First-principles data

Within r²SCAN, an O atom (bonded to 2 In, 1 Ga and 1 Zn; 2.87 Å from the defect) (the lower in coupling of 2 such) at an O vacancy holding one H (charge +1; as H on metal; the missing O was bonded to 2 In and 1 Ga; nearest metals Ga at 1.9 Å, In at 2.0 Å, In at 2.4 Å, Ga at 3.3 Å and Zn at 3.4 Å) in a-InGaZnO4 cooled at a rate of 3 × 10¹² K/s (remark: such values missed their lab check; a learned potential made the glass; the sign means little, as η is near 1) is found to have a ¹⁷O quadrupolar coupling constant C_Q of -2.52 MHz and an asymmetry parameter of the nuclear quadrupole interaction of 0.94. An O atom (bonded to 3 In; 2.67 Å from the defect) at interstitial H (charge +1; as a hydroxyl; nearest metals In at 2.6 Å, In at 2.6 Å, In at 2.7 Å, In at 3.1 Å and In at 3.3 Å) in In2O3 in the amorphous state was studied in r²SCAN (remark: such values missed their lab check; a learned potential made the glass), where its ¹⁷O quadrupolar coupling constant C_Q equals 4.56 MHz and its asymmetry parameter of the nuclear quadrupole interaction equals 0.71. An O atom (bonded to 1 In, 1 Ga and 1 Zn; 2.43 Å from the defect) at an O vacancy holding one H (charge +1; as H on metal; the missing O was bonded to 2 In and 1 Zn; nearest metals In at 1.9 Å, Zn at 2.3 Å, In at 2.6 Å, Ga at 2.9 Å and Ga at 3.3 Å) in amorphous In-Ga-Zn oxide (In:Ga:Zn = 3:2:1) was studied in HSE06 on r²SCAN geometries (remark: such values missed their lab check; a learned potential made the glass; includes a lasting rearrangement of the glass), where its ¹⁷O quadrupolar coupling constant C_Q equals 5.84 MHz. An O atom (bonded to 4 In; 1.88 Å from the defect) at an O vacancy holding one H (charge -1; as H on metal; the missing O was bonded to 4 In; nearest metals In at 1.7 Å, In at 1.9 Å, In at 2.2 Å, In at 3.1 Å and In at 3.7 Å) in amorphous phase of In-Ga-Zn-O with 10:1:1 cation stoichiometry was studied in r²SCAN (remark: such values missed their lab check; a learned potential made the glass; it may ionize in a larger cell; metals trap two of the electrons, and in HSE06 such forms are almost never as stable as charge +1), where its ¹⁷O quadrupolar coupling constant C_Q equals 2.48 MHz and its asymmetry parameter of the nuclear quadrupole interaction equals 0.53. An O atom (bonded to 4 Zn at 1.90 to 2.01 Å) in amorphous phase of In-Ga-Zn-O with 4:2:3 cation stoichiometry (quenched sample no. 1, free of defects) was studied in HSE06 on r²SCAN geometries (remark: such values missed their lab check; a learned potential made the glass), where its ¹⁷O quadrupolar coupling constant C_Q equals -2.60 MHz. An O atom (neighbours Ga at 1.92 Å (which has 4 O), Ga at 2.02 Å (4 O), In at 2.32 Å (6 O), In at 2.41 Å (7 O); 2.63 Å from the defect) at an O vacancy holding one H (charge +1; as H on metal; the missing O was bonded to 1 In and 2 Ga; nearest metals Ga at 2.1 Å, Ga at 2.5 Å, In at 3.1 Å, Ga at 3.2 Å and Ga at 3.6 Å) in amorphous ternary oxide containing indium and gallium in a mole ratio of 2 to 1 was studied in HSE06 on r²SCAN geometries (remark: such values missed their lab check; a learned potential made the glass; the sign means little, as η is near 1), where its ¹⁷O quadrupolar coupling constant C_Q equals 2.73 MHz and its asymmetry parameter of the nuclear quadrupole interaction equals 0.91. An O atom (bonded to 2 In and 1 Zn; 3.18 Å from the defect) at interstitial H (charge -1; as a hydroxyl; nearest metals Zn at 2.6 Å, In at 2.8 Å, In at 2.9 Å, In at 3.1 Å and In at 3.1 Å) in amorphous In-Ga-Zn oxide (In:Ga:Zn = 5:1:3) was studied in r²SCAN (remark: such values missed their lab check; a learned potential made the glass; metals trap two of the electrons, and in HSE06 such forms are almost never as stable as charge +1; includes a lasting rearrangement of the glass), where its ¹⁷O quadrupolar coupling constant C_Q equals 5.18 MHz and its asymmetry parameter of the nuclear quadrupole interaction equals 0.65. Within HSE06 on r²SCAN geometries, an O atom (bonded to 1 Ga and 2 Zn at 1.77 to 1.97 Å) in amorphous phase of In-Ga-Zn-O with 2:1:3 cation stoichiometry (quenched sample no. 2, free of defects) (remark: such values missed their lab check; a learned potential made the glass) is found to have a ¹⁷O quadrupolar coupling constant C_Q of 4.89 MHz. Within LAK on r²SCAN geometries, an O atom (bonded to 2 In, 1 Ga and 1 Zn; 3.89 Å from the defect) at interstitial H (charge +1; as a hydroxyl; nearest metals In at 2.4 Å, In at 2.5 Å, In at 2.6 Å, Ga at 3.1 Å and In at 3.1 Å) in amorphous phase of In-Ga-Zn-O with 3:1:1 cation stoichiometry (remark: such values missed their lab check; a learned potential made the glass; the sign means little, as η is near 1) is found to have a ¹⁷O quadrupolar coupling constant C_Q of -1.67 MHz. An O atom (bonded to 3 In and 1 Zn at 2.11 to 2.14 Å) in amorphous phase of In-Ga-Zn-O with 5:1:6 cation stoichiometry (quenched sample no. 4, free of defects) was studied in r²SCAN (remark: such values missed their lab check; a learned potential made the glass), where its ¹⁷O quadrupolar coupling constant C_Q equals -3.71 MHz and its asymmetry parameter of the nuclear quadrupole interaction equals 0.66. Within LAK on r²SCAN geometries, an O atom (bonded to 3 In and 1 Zn; 3.05 Å from the defect) at an O vacancy (charge 0; the missing O was bonded to 3 In; nearest metals In at 1.3 Å, In at 1.9 Å, In at 2.6 Å, In at 3.6 Å and Zn at 3.8 Å) in amorphous phase of In-Ga-Zn-O with 3:1:2 cation stoichiometry (remark: such values missed their lab check; a learned potential made the glass) is found to have a ¹⁷O quadrupolar coupling constant C_Q of -1.48 MHz. Within LAK on r²SCAN geometries, an O atom (bonded to 2 In and 2 Zn at 1.98 to 2.18 Å) in amorphous ternary oxide containing indium and zinc in a mole ratio of 1 to 3 (quenched sample no. 2, free of defects) (remark: such values missed their lab check; a learned potential made the glass) is found to have a ¹⁷O quadrupolar coupling constant C_Q of 3.10 MHz. An O atom (bonded to 2 In and 1 Zn; 3.34 Å from the defect) at an O vacancy holding one H (charge +1; as H on metal; the missing O was bonded to 4 In; nearest metals In at 2.0 Å, In at 2.3 Å, In at 2.5 Å, In at 2.7 Å and In at 3.6 Å) in amorphous phase of In-Ga-Zn-O with 2:1:1 cation stoichiometry was studied in LAK on r²SCAN geometries (remark: such values missed their lab check; a learned potential made the glass; the sign means little, as η is near 1), where its ¹⁷O quadrupolar coupling constant C_Q equals -3.28 MHz. An O atom (bonded to 1 In and 3 Zn at 1.88 to 2.25 Å) in amorphous ternary oxide containing indium and zinc in a mole ratio of 1 to 1 (quenched sample no. 4, free of defects) was studied in r²SCAN (remark: such values missed their lab check; a learned potential made the glass), where its ¹⁷O quadrupolar coupling constant C_Q equals -2.03 MHz and its asymmetry parameter of the nuclear quadrupole interaction equals 0.50. Within r²SCAN, an O atom (bonded to 1 In and 2 Ga; 1.59 Å from the defect) at interstitial H (charge +1; as a hydroxyl; nearest metals Ga at 2.5 Å, Ga at 2.6 Å, In at 2.7 Å, Ga at 2.7 Å and In at 2.9 Å) in amorphous In-Ga oxide (In:Ga = 1:2) (remark: such values missed their lab check; a learned potential made the glass; includes a lasting rearrangement of the glass) is found to have a ¹⁷O quadrupolar coupling constant C_Q of 4.21 MHz and an asymmetry parameter of the nuclear quadrupole interaction of 0.50. An O atom (neighbours Ga at 1.86 Å (which has 3 O), Ga at 1.94 Å (5 O), In at 2.07 Å (7 O); 3.32 Å from the defect) at an O vacancy (charge 0; the missing O was bonded to 1 In and 2 Ga; nearest metals Ga at 1.6 Å, In at 1.6 Å, Ga at 2.7 Å, Ga at 3.0 Å and In at 3.2 Å) in amorphous ternary oxide containing indium and gallium in a mole ratio of 1 to 1 was studied in LAK on r²SCAN geometries (remark: such values missed their lab check; a learned potential made the glass), where its ¹⁷O quadrupolar coupling constant C_Q equals 5.08 MHz and its asymmetry parameter of the nuclear quadrupole interaction equals 0.53.